Simulation summary

## adsorbed AlI3 on Al3Sc(111) (mixed Al/Sc termination, I precoverage 5.2 nm⁻²), slab area 1.16 × 10⁻¹⁴ cm² per cell
rev-vdW-DF2 results
remark: this method missed its lab check on clean surfaces; an adsorbed state may be short-lived
energy of adsorption (negative = exothermic): -0.73 eV
coverage-induced change in adsorption energy from the clean surface (positive if weaker): 1.79 eV

## metathesis reaction RuCl4 + Zn(C2H5)2 → Ru(C2H5)Cl3 + Zn(C2H5)Cl in the gas phase
ωB97X-D3(BJ) results
remark: a ground state's spin is unsure
reaction entropy ΔS_r (298 K, 1 bar): 7.7 J/(mol K)
zero-point energy correction to the reaction enthalpy: 2.2 kJ/mol

## gaseous NbCp(CO)4, at 10 Pa with 100 Pa N2 as the bath gas
unimolecular rate theory on ωB97M-V//PBE0-D3(BJ) results
remark: this method missed its lab check on main-group rates; the fastest channel needs a change of spin, so may be far slower; unsure, as CCSD(T) disagrees; a ground state's spin is unsure
lg(k_upper / s⁻¹) at 100 °C, one-step unimolecular decomposition, sum over channels: -3.3
lg(k_upper / s⁻¹) at 200 °C, one-step unimolecular decomposition, sum over channels: 1.4
lg(k_upper / s⁻¹) at 300 °C, one-step unimolecular decomposition, sum over channels: 4.4
temperature at which the upper bound on the total single-step unimolecular decomposition rate constant reaches 0.01 s⁻¹: 125 °C

## a-InGaO (In:Ga = 1:2), Ga atom (bonded to 5 O; 3.89 Å from the defect) at interstitial H (charge -1; as H on metal; nearest metals Ga at 1.5 Å, In at 2.7 Å, Ga at 2.8 Å, Ga at 3.5 Å and Ga at 3.6 Å)
r2SCAN meta-GGA results
remark: such values missed their lab check; a learned potential made the glass; usually not the lowest form at this charge; includes a lasting rearrangement of the glass
⁷¹Ga C_Q: -24.4 MHz
asymmetry parameter of the nuclear quadrupole interaction: 0.73

## reaction of RuOF4 with CH3OH to form RuO(CH3O)F3 and HF in the gas phase
r2SCAN-D4//ωB97X-D3(BJ) results
remark: the same calculation in ωB97M-V missed its lab check on transition metals' reaction enthalpies
enthalpy of reaction at 298 K: -55.4 kJ/mol

## amorphous In-Ga-Zn oxide (In:Ga:Zn = 2:3:1), O atom (bonded to 2 In and 1 Ga at 1.88 to 2.14 Å), defect-free, quenched sample 4
HSE06 on r2SCAN geometries results
remark: such values missed their lab check; a learned potential made the glass
C_Q(¹⁷O): 6.49 MHz

## inward diffusion of H at the Pd(111) surface, the most weakly bound atom of an adsorbed layer of 10.1 H atoms/nm² (6 per cell), with the others left on the surface, from its most stable site on the surface to that up to 2.15 Å deep, no tunneling
BEEF-vdW + harmonic transition-state theory on rescaled rev-vdW-DF2 geometries and vibrations results
remark: not checked against measurements
log₁₀[k(200 °C)/s⁻¹]: 9.2
log₁₀[k(300 °C)/s⁻¹]: 9.9
log₁₀[k(400 °C)/s⁻¹]: 10.4

## monoclinic HfO2, yttrium-tin pair (Y_Hf–Sn_Hf), charge +1, spin 1, about C1 symmetry, nucleus: O with 1 Sn at 2.01 Å, 1 Hf at 2.10 Å, 1 O at 2.25 Å and 1 Y at 2.38 Å, 3.02 Å from the atom with the most spin
HSE06 hybrid DFT results
isotropic ¹⁷O hyperfine constant A_iso: -20.8 MHz
¹⁷O anisotropic hfi parameter (A∥ − a)/2: -27.6 MHz
electric quadrupole interaction constant eQV_zz/h of O-17: 6.18 MHz
nuclear quadrupole coupling asymmetry η: 0.74
Voronoi spin population of the atom: 0.347 electrons
l = 0 projected spin population in the atom's PAW sphere: 0.008 electrons

## HfZrO4 in #7, tungsten-magnesium pair (W_Hf–Mg_Hf), ordered alloy, ground-state structure in each charge state
HSE06 hybrid DFT results
remark: not checked against measurements
relaxation volume in charge state 0: -3.1 Å^3
rate of change of formation energy with (001) in-plane biaxial tensile strain at charge 0: 55 meV/%
∂E_form/∂ε for [100] uniaxial loading with free lateral relaxation, tensile strain positive, charge 0: 0 meV/%

## SiC in F-43m, As on Si's site at the Si core of the Lomer edge dislocation, Burgers vector 1/2⟨110⟩, line along ⟨110⟩, glide plane (001), core structure: 5/7 ring, one defect per 12.3 Å of line
HSE06 on r2SCAN geometries results
remark: the same calculation in r2SCAN missed its lab check in Si; the crystal between the cell's cores is strongly sheared
defect–dislocation binding energy at E_F = E_V + 0.34 eV, positive for attraction: 0.73 eV
defect–dislocation binding energy at E_F = E_V + 2.18 eV, positive for attraction: 0.73 eV

## hydrogen interstitial defect in a-Sn-Zn-O, Sn/Zn = 1/1, sample #6 (155 atoms), Fermi level at the CBM, relative to ½H2
HISS results
remark: a learned potential made the glass; not checked against measurements
min. E_f over sites (charge state +1): -0.88 eV
formation energy of the charge -1 defect at its most stable site, with only hydrides counted in the -1 state: 0.48 eV

## a Si dangling bond (backed by two Si and one O) near the interface of HfO2/nitrided SiO2 on Si(001), 0.4 Å into the Si from interface 1, the upper (001) face of Si against SiO2, total charge 0, reaction: Si• + H2 → Si-H + H
RPBE results
remark: one path at one site in one model; the same calculation in HSE06 missed its lab check
reaction energy from isolated reactants to isolated products: 1.14 eV

## hydroxylated α-cristobalite SiO2(101) (single silanols, 4.9 OH/nm²), band of the O-H stretch of weakly hydrogen-bonded OH bonded to Si (the lower in wavenumber of 2 such; one mode per cell) at the reacting site before the step Hf-O-H* + TiCl4 → Hf-O-TiCl3* + HCl (earlier: HfCl4 binds at O-H and loses Cl as HCl, then H2O replaces the grafted group's Cl with OH, releasing HCl (three times)), computational cell 1.6 nm² in area
rev-vdW-DF2 results
remark: not checked against measurements
infrared intensity I_⊥ (per cell, field perpendicular to the surface plane): 15 km/mol

## zirconium at the Σ3 (112)[1-10] symmetric tilt grain boundary in fcc rhodium, 1 solute atom per 0.71 nm²
RPBE results
remark: only its sign in r2SCAN was checked against measurements
Rice-Wang embrittlement energy per solute atom, signed negative for embrittlers and positive for cohesion enhancers, solute not redistributed after cleavage: 0.07 eV

## cleavage of the Si–Si bond in the Si cluster model SiH2(SiH3)-SiH3 by aqueous OH⁻, associative pathway, 2 additional explicit waters, etchant concentration 1 mol/L
r2SCAN-D4/SMD//B3LYP-D4 results
remark: this method missed its lab check
Gibbs free energy change from the separated reactants to the product complex at 25 °C: -69.1 kJ/mol

## β-Si3N4 in P63/m, C on N's site next to Si on N's site, in its lowest form at each charge
r2SCAN meta-GGA results
remark: not checked against measurements
P_min (q = 0), lowest principal value of the elastic dipole tensor P_ij (P > 0 for expansion): 8.0 eV
P_2 (q = 0), elastic dipole tensor eigenvalue with P_1 ≤ P_2 ≤ P_3 (positive for expansion): 38.8 eV
highest principal component of the elastic dipole tensor, P_max (charge state 0, positive for expansion of the host): 38.8 eV